Task: estimate the MACE-MPA-0 (machine-learned potential) result for SrCdSn2O6 (R3).
Answer: energy of formation -1.94 eV per atom

Q: What does optB86b-vdW give for Sn5Ge3Si2 (Cm) (remark: doubtful: it includes the strain energy of another functional's geometry)?
A: The energy of formation is 0.08 eV per atom.

Task: estimate the r²SCAN-L result for ScPt8 (#139).
Answer: energy of formation -0.49 eV per atom

Task: estimate the N12 result for La2PtCuC (#123).
Answer: energy of formation -0.29 eV per atom

Task: estimate the HSE06 result for GaB4P4Sb (#44).
Answer: energy of formation -0.15 eV per atom

Task: estimate the r²SCAN result for Cu2ZnSiSSe3 (#8).
Answer: energy of formation -0.53 eV per atom

Task: estimate the HSE06 result for La2IrCuC (#123).
Answer: energy of formation -0.47 eV per atom

Task: estimate the PBEsol result for ZrMo3N2 (#38).
Answer: energy of formation -0.63 eV per atom

Task: estimate the HSE06 result for PdPtGe (#129) (remark: doubtful: it includes the strain energy of another functional's geometry).
Answer: energy of formation -0.64 eV per atom

Task: estimate the MACE-MPA-0 (machine-learned potential) result for CaZnSi (#194).
Answer: energy of formation -0.45 eV per atom

Task: estimate the PBEsol result for WAu3 (#47).
Answer: energy of formation 0.31 eV per atom

Task: estimate the PBEsol result for Ba3Sr3B2P2O6 (P-6m2).
Answer: energy of formation -2.34 eV per atom

Task: estimate the r²SCAN result for Mg2Zn3S3Se2 (#8).
Answer: energy of formation -1.17 eV per atom

Q: What does r²SCAN give for Ge4SnSi2C (#6)?
A: The energy of formation is 0.40 eV per atom.

Q: What does HSE06 give for Mn3Ga2Al (#65) (remark: doubtful)?
A: The energy of formation is -0.12 eV per atom.

Q: What does PBEsol give for MgPt2In (#225)?
A: The energy of formation is -0.64 eV per atom.